compound	theory	450 nm reflectance [%]	550 nm reflectance [%]	633 nm reflectance [%]	650 nm reflectance [%]
ω-Ti	DFT-r2SCAN	55	58	60	60
AlB2-type ScB$_2$	DFT-r2SCAN	42	39	34	33